Cu2C2N2SeS [P3m1] (2 + 2 superlattice) was studied in PBEsol, where its cell volume per atom equals 18.0 A^3/atom.
Experimentally, Na2SiO3 (Cmc21) has a formation enthalpy of -1526 kJ/mol, or -2.6358 eV/atom (298 K). Na2SiO3 (sodium metasilicate) [Cmc21] was studied in LDA, where its ΔHf equals -2.66 eV atom⁻¹.
Within r²SCAN+rVV10, an ultrathin sheet of CrSCl (chromium sulfide chloride) (two monolayers in the same orientation, chlorine above chlorine) is found to have a magnetic moment of 1.00 μB/atom.
Within r²SCAN+D3(BJ), an ultrathin sheet of Ag2BrI (two monolayers stacked with a 180° twist, iodine above bromine) is found to have an interlayer binding energy of the bilayer of 0.144 J/m².
SiGeO4 [P2221] ((2+2) SL) was studied in HSE06, where its cell volume per atom equals 15.8 A^3/atom.
Within LDA, TiCd intermetallic [P4/nmm] is found to have a DOS near EF (about ±0.4 eV) of 0.726 states/eV per atom.
Within HSE06+D3, Mo3WTe4Se4 [Pm] is found to have a theoretical density of 7.966 g/cm3, an average nearest-neighbour interatomic distance of 2.570 angstrom, a lattice constant a of 5.820 angstrom, a b-axis lattice constant of 3.373 angstrom, a unit cell dimension c of 13.78 angstrom and a lattice parameter β (conventional cell) of 90.08 °.
Within r2SCAN, epsilon-tantalum nitride [P-62m] is found to have a DOS near EF (about ±0.4 eV) of 0.102 states/eV per atom.
Within LDA, an ultrathin sheet of SrH2S2 (bilayer, parallel stacking, H over Sr) is found to have an interlayer binding energy of the bilayer of 0.137 J/m².
Within r2SCAN, Bi2Pt4CaBaSb2 [Pm] ((1+1) SL) is found to have a ΔHf of -0.75 eV atom⁻¹.
Ta2RhCu5 intermetallic [Amm2] was studied in HSE06 (remark: doubtful: it includes the strain energy of another functional's geometry), where its ΔHf equals 0.05 eV atom⁻¹.
Cu3In intermetallic [I4/mmm] was studied in vdW-DF3-opt1, where its DOS near EF (about ±0.4 eV) equals 0.282 states/eV per atom.